Simulation summary

Compound & Space group & Method & Volume per atom [Å^3/atom] \\
\hline
Cu-Au-Zn compound CuAu2Zn & P4mm & DFT (PBEsol) & 14.8 \\
germanium carbide & P-6m2 & CHGNet 0.3.0 (machine-learned potential) & 12.6 \\
Nb-Mo compound NbMo7 & Im-3m & r2SCAN+SOC & 15.9 \\
Sc2TiMnAu8 & I4/mmm & r2SCAN+rVV10 & 17.3 \\